Computed values

formula  system  theory  remark  result
cubic GaP  Tc incorporated on the Ga sublattice, charge -1, spin 1/2, about C3v symmetry, nucleus: Ga with 4 P at 2.34 to 2.36 Å, 3.79 Å from the atom with the most spin, mean of 3 alike  DFT-HSE06  rough, as it's sensitive to the k-mesh; the isotropic part lacks core polarization  gallium-69 hyperfine parameter along the principal axis of weakest coupling -24.3 MHz; ⁶⁹Ga principal hyperfine coupling constant (second largest in magnitude) -26.3 MHz; gallium-69 hyperfine parameter along the principal axis of strongest coupling -30.5 MHz
tetragonal (P42/nmc) ZrO2 with Mg on 3.12% of the cation sites, compensating vacancies on 1.56% of the O sites and uncompensated vacancies on 1.56% of the O sites  stress-free, one quasi-random Zr31MgO62 cell  DFT (LDA)  not checked against measurements  tr(ε∞)/3 5.85